DFT results

beta-gallium(II) sulfide by HSE06 hybrid DFT → computed direct band gap 2.57 eV; vs observed: smallest direct gap = 3.05 eV (hexagonal)
HgGa4Sb4Te (Pmn21) by HSE06+D3 → computed direct band gap 0.82 eV, computed band gap including spin-orbit coupling 0.58 eV, ρ 6.34 g/cc, signed distance to the hull of all other phases (positive above) 8 meV atom⁻¹
orthorhombic Mg2TiO5B (Pbam) by r2SCAN+U → computed direct band gap 1.93 eV
CaCTeO5 (Pbca) by HSE06 hybrid DFT → computed direct band gap 5.45 eV
SrO2 (I4/mmm) by HSE06 hybrid DFT → computed direct band gap 4.59 eV, computed band gap including spin-orbit coupling 4.58 eV, ρ 4.73 g/cc, signed distance to the hull of all other phases (positive above) 27 meV atom⁻¹; vs observed: density = 4.78 g/cm³
tetragonal Ga2SiS (I-42d) by HSE06 hybrid DFT → computed direct band gap 2.13 eV, computed band gap including spin-orbit coupling 2.05 eV
monoclinic ZnIO4H (Cc) by r2SCAN+rVV10 → computed direct band gap 4.15 eV
cubic Ru7Zr4Ge6 (Im-3m) by HSE06 hybrid DFT → computed direct band gap 0.64 eV